DFT results

## NiCo₂S₄ (Fd3̄m, #227), neutral S-on-Ni antisite defect (S_Ni), relative to the pure elements, supercell of 28 atoms
PBEsol results
formation energy: 3.2 eV

## Ba₂PN₃(001) (P1̄, #2), 6.3 Å thick layer
PBEsol results
surface energy: 0.7 J/m²

## Zr₆TeSSe₁₀ (P1, #1)
r²SCAN+rVV10 results
volume: 26 Å³ per atom

## HfLi₃AuHg (P3m1, #156)
HSE06 results
theoretical band gap: 0.0 eV

## MgCd₄Se₅(010) (Cm, #8), 8.6 Å thick layer
HSE12s results
remark: doubtful: it includes the strain energy of another functional's geometry
surface energy: 0.4 J/m²

## ScZr₄Cu (P4/mmm, #123)
r2SCAN results
volume: 21 Å³ per atom

## InGa₃Se₄ (Pmm2, #25), neutral vacancy on the In sublattice (V_In), supercell of 32 atoms
HSE06+D3(BJ) results
theoretical widest gap near the Fermi level: 1.085 eV
theoretical gap between filled and empty levels: 0.000 eV

## Hf₂SnSe₄Te₂ (P3m1, #156), In replacing Hf (In_Hf) (next to 3 Se and 3 Te), 1/8 substitution
r2SCAN results
density of states within about 0.4 eV of the Fermi level: 0.182 states/eV per atom

## Co₂Pt₂Cu₅ (Imm2, #44)
vdW-DF-C09 results
net magnetic moment: 0.4 μB per atom

## La₂IrPt₃Si₄ (P4̄m2, #115), neutral La-on-Pt antisite defect (La_Pt) (4-fold site), supercell of 40 atoms
r²SCAN+SOC results
density of states within about 0.4 eV of the Fermi level: 0.417 states/eV per atom

## CoPt₃(111) (Pm3̄m, #221), 4.4 Å thick layer
HSE06 results
net magnetic moment: 0.9 μB per atom

## RbMgMnCl₆(100) (C2, #5), 9.8 Å thick layer
PBEsol results
electron affinity: 6.0 eV